DFT results

With r²SCAN+rVV10, we obtain for Sr6TiMnSn2O14 in Amm2, orthorhombic (remark: doubtful: it includes the strain energy of another functional's geometry) a ΔH_mix relative to Sr3MnSnO7 (I4mm) and Sr3TiSnO7 (I4mm) of -7.563 meV per atom.